Calculated properties

compound & theory & remark & thermochemical threshold energy at 0 K [eV] \\
\hline
gas-phase ion-pair formation e⁻ + SiEt(OMe)3 → Si(OMe)3⁺ + C2H5⁻ + e⁻ & B2GP-PLYP-D3(BJ)//ωB97X-D3(BJ) & not checked against measurements & 10.20 \\